- ordered LaAgSi0.5Sn0.5 [P3m1], (11-20) slab, 9.3 Å film: DFT-PBEsol work function 3.50 eV
- Na3NbSe4 [I-43m], (001) surface, 14.7 Å film: AM05 computed smallest direct gap 1.404 eV
- CaAg2S2 [P-3m1], (10-11) slab, 9.5 Å film: hybrid DFT (HSE06) surface energy 0.33 J/m²
- Sr8PtBi5 [I-4], neutral Bi vacancy (site 2 of 2), 28-atom cell, from the pure elements: DFT (r2SCAN) formation energy 1.46 eV
- Fe3Pt4Ni2 [C2/m], (100) surface, 7.8 Å film: AM05 (remark: doubtful) spin polarisation near the Fermi level -54.16 %
- Rb2CuAuCl6 [I4/mmm], (1 0 0) slab, 3.5 Å film: DFT-PBEsol surface energy 0.16 J/m²
- Co2Pt3Cu [P4/mmm]: EAM (force field) shear modulus (Hill average) 61.98 GPa, Young's modulus (Hill average) 170.0 GPa, elastic constant C11 322.7 GPa, elastic constant C12 153.6 GPa, elastic constant C13 198.9 GPa, elastic constant C33 245.8 GPa
- InAl5As6 [C2]: DFT-PBEsol hole mass (harmonic mean over directions) 0.210 m_e, shear modulus (Hill average) 37.07 GPa, Young's modulus (Hill average) 94.38 GPa, Poisson's ratio (Hill average) 0.273, Vickers hardness (empirical estimate) 5.597 GPa
- Cr2Ti3Hf2N7 [R3m]: MACE-MPA-0 (machine-learned potential) formation energy -1.37 eV per atom
- Sr2PdZn5 [P2_1/m], Cu on the Zn site (3-fold site), 1 in 20: optPBE-vdW density of states within about 0.4 eV of the Fermi level 0.469 states/eV per atom
- hawleyite (cadmium monosulfide), Sb on the Cd site, 1 in 16: PBEsol+D3(BJ) (remark: doubtful: it includes the strain energy of another functional's geometry) substitution energy 2.80 eV
- HfZr2C3, slab model of the (10-10) surface, about 11 Å thick ({211} on the underlying cubic axes), with B for the outermost C: hybrid DFT (HSE06) work function 3.77 eV
- Zn5HgS6 [P1]: rVV10 bulk modulus 65 GPa
- Zr2O [P-3m1]: DFT-PBEsol density of states within about 0.4 eV of the Fermi level 0.394 states/eV per atom
- Mg2LaPt [Cmcm], (010) surface, 10.3 Å film: mBEEF work function 2.71 eV
- Hf2CuSi4 [Cmcm], (0 0 1) slab, 7.3 Å film: DFT (r2SCAN) (remark: doubtful: it includes the strain energy of another functional's geometry) surface energy 1.89 J/m²
- PdCu3N [Pm-3m], Pt substituting for Pd, 1 in 8: r2SCAN+SOC density of states within about 0.4 eV of the Fermi level 0.129 states/eV per atom
- Sc4InN3 [P63/mmc], V substituting for Sc (3-fold site), 1 in 24: hybrid DFT (HSE06) density of states within about 0.4 eV of the Fermi level 0.221 states/eV per atom
- InSnCrF6 [P3]: HSEsol largest spin moment on one atom 2.871 μB
- BeHgZn2Te4 [I-4], Cd substituting for Zn (site 2 of 2), 1 in 10: r2SCAN+D3(BJ)-ATM substitution energy -0.01 eV
- RhNbO4 [P2/c]: BEEF-vdW (remark: doubtful: it includes the strain energy of another functional's geometry) formation energy -1.84 eV per atom
- CdZn2STe2 [C222], neutral Cu in an interstitial position, 24-atom cell, from the pure elements: hybrid DFT (HSE06) (remark: doubtful: it includes the strain energy of another functional's geometry) formation energy 1.23 eV
- Zr2V3W [R-3m]: hybrid DFT (HSE06) density of states within about 0.4 eV of the Fermi level 1.126 states/eV per atom
- TaMo [I4/mmm], (110) surface, 11.2 Å film: r2SCAN+SOC work function 4.00 eV
- Ta6Ru5Rh [C2/m], (1 0 0) slab, 18.7 Å film: DFT (r2SCAN) work function 4.59 eV
- Zr4CrZn3 [P4/mmm], (1 1 0) slab, 4.6 Å film: DFT-PBEsol mean distance to the nearest neighbour 2.680 Å, distance between the film's outermost nuclei 3.067 Å, shortest distance between two atoms 2.518 Å
- Y4Zn3Al [Pmmm], neutral C in an interstitial position, 32-atom cell: SG4 density of states within about 0.4 eV of the Fermi level 0.779 states/eV per atom
- NbPt6Sn [P4/mmm], neutral Pt vacancy (next to 4 Nb and 8 Pt), 32-atom cell: DFT (r2SCAN) mean outward shift of the defect site's first shell of neighbours -0.071 Å, largest shift of a host atom 0.080 Å
- CaYPt2 [P4/mmm], (110) surface, 12.2 Å film: hybrid DFT (HSE06) (remark: doubtful) density of states within about 0.2 eV of the Fermi level 0.473 states/eV per atom
- Ga2AlN3 [Cc], Cd on the Al site, 1 in 6: SevenNet-l3i5 (machine-learned potential) substitution energy 5.14 eV
- Ag3NbS4 [P-43m], Zn on the Ag site, 1 in 12: WC (remark: doubtful) net spin moment of the cell 0.156 μB, largest spin moment on one atom 0.053 μB
- ordered AgInS1.5Se0.5 [C2], Te on the S site (site 1 of 2), 1 in 12: rSCAN computed widest gap near the Fermi level 0.654 eV, computed gap between filled and empty levels 0.654 eV